Computed values

the gas-phase reaction MoOCl4 + H2 → Mo(O)HCl3 + HCl / ωB97M-V//PBE0-D3(BJ) (remark: not checked against measurements) / activation enthalpy at 298 K (one step, from separated reactants): 136.7 kJ/mol / Gibbs energy of activation at 298 K and 1 bar (one step, from separated reactants): 169 kJ/mol / Gibbs energy of activation at 500 K and 1 bar (one step, from separated reactants): 193 kJ/mol / Gibbs energy of activation at 700 K and 1 bar (one step, from separated reactants): 217 kJ/mol
gas-phase reaction GeH4 + H2O → GeH3(OH) + H2 / CCSD(T)//PBE0-D3(BJ) (remark: not checked against measurements; the barrier from the reactants' complex may be much higher) / activation enthalpy at 298 K (one step, from separated reactants): 207.2 kJ/mol
the gas-phase reaction SiH3(NsBu2) → SiH(NsBu2) + H2 / r2SCAN-D4//PBE0-D3(BJ) (remark: the same calculation in ωB97M-V missed its lab check) / activation enthalpy at 298 K (one step): 229.9 kJ/mol
formation of WH(SiHCl2)(CO)5 from W(CO)5 and SiH2Cl2 by gas-phase oxidative addition / PBE0-D3(BJ)//ωB97X-D3(BJ) (remark: the same calculation in ωB97M-V missed its lab check on activation energies) / activation enthalpy at 298 K (from separated reactants, singlet path): -26.8 kJ/mol